Simulation summary

Compound & Space group & Method & Remark & K/G & Longitudinal speed of sound [km s⁻¹] & Transverse acoustic velocity [km s⁻¹] & Mean sound velocity v_m [km s⁻¹] & θ_D [K] & Minimum lattice contribution to the thermal conductivity [W/m·K] \\
\hline
ordered Hf0.5Zr1.5S3 & C2/m & r²SCAN & metallic, and in good metals electrons carry most of the heat & 1.66 & 5.43 & 3.14 & 3.49 & 381 & 0.88 \\
CaRhAs & P-62m & r²SCAN & metallic, and in good metals electrons carry most of the heat & 1.64 & 5.34 & 3.10 & 3.44 & 387 & 0.92 \\
Ca2ZnIrO6 & C2/m & r²SCAN & - & 3.03 & 5.95 & 2.85 & 3.20 & 421 & 1.3 \\
BiNbO4 & C2/c & r²SCAN & - & 2.74 & 5.17 & 2.56 & 2.88 & 362 & 1.0 \\
Y3CSb & Cmcm & r²SCAN & metallic, and in good metals electrons carry most of the heat & 1.56 & 5.15 & 3.02 & 3.35 & 348 & 0.76 \\
Ga2AlTe3 & C2/m & r2SCAN+rVV10 & - & 1.60 & 2.93 & 1.71 & 1.90 & 180 & 0.36 \\
Ca2Cu2SbP & P-6m2 & r²SCAN & - & 1.60 & 5.07 & 2.96 & 3.29 & 355 & 0.81 \\
La2Au3Al6 & P-62m & r²SCAN & metallic, and in good metals electrons carry most of the heat & 2.61 & 4.35 & 2.19 & 2.45 & 264 & 0.64 \\
SrMg4Ag5 & P4/mmm & r²SCAN & metallic, and in good metals electrons carry most of the heat & 3.37 & 3.66 & 1.69 & 1.90 & 209 & 0.53 \\
Ca2LaRuC4 & C2/m & r²SCAN & metallic, and in good metals electrons carry most of the heat & 3.14 & 4.92 & 2.33 & 2.62 & 304 & 0.81 \\
CuAu-ordered GaSb0.5As0.5 & P-4m2 & r2SCAN+rVV10 & - & 1.60 & 4.61 & 2.70 & 2.99 & 303 & 0.64 \\
PrCoC2 & Cc & r²SCAN & - & 1.92 & 6.29 & 3.49 & 3.88 & 490 & 1.3 \\